zincite (ZnO), N-H pair (N_{O}–H_{i}), charge +1, spin 1/2, about Cs symmetry, nucleus: Zn with 3 O at 1.96 to 1.98 Å and 1 N at 1.98 Å, 1.98 Å from the atom with the most spin, mean of 2 alike; HSE (remark: the isotropic part lacks core polarization); smallest-magnitude principal value of the ⁶⁷Zn hyperfine tensor: -19.3 MHz; middle ⁶⁷Zn A-tensor principal value (ordered by magnitude): -19.6 MHz; zinc-67 hyperfine interaction along the principal axis of strongest coupling: -25.7 MHz